DFT results

Formula & Symmetry & Theory & Volume [Å³/atom] \\
\hline
ScPdSr$_2$O$_6$ & P2$_1$/c, No. 14 & r²SCAN & 13 \\
MgHf2Zr & P4/mmm & r²SCAN & 23 \\
C$_{16}$H$_{12}$CoN$_6$S$_2$ & C2/c, No. 15 & r2SCAN+rVV10 & 11 \\
Au$_3$PtSc$_4$ & Pmmm, No. 47 & r²SCAN & 19 \\
C14H13AgN2O10 & P-1 & r2SCAN+rVV10 & 9 \\
KTl$_{2}$SeF & P2$_{1}$/m, monoclinic & r2SCAN+rVV10 & 28 \\
Bi$_4$TiHf & I422, No. 97 & r2SCAN+rVV10 & 25 \\
GeN$_4$H$_{10}$F$_6$ & P2$_1$/c, No. 14 & r2SCAN+rVV10 & 8 \\
LaMgAu2Ga & I-4m2 & r²SCAN & 22 \\
HfTaGe & I4/mmm & r²SCAN & 18 \\
AlCo$_8$Nb$_3$ & P3m1, No. 156 & r²SCAN & 13 \\
Li3ScPu2Te6 & C2/m & r2SCAN+rVV10 & 28 \\
Be$_{13}$Sr & Fm$\bar{3}$c, No. 226 & r²SCAN & 10 \\
AlFeTa & Amm2, No. 38 & r²SCAN & 14 \\
PbGa2Br8 & C2/m & r2SCAN+rVV10 & 34 \\
MoZnCu$_2$La$_4$O$_{12}$ & C2/m, No. 12 & r²SCAN & 15 \\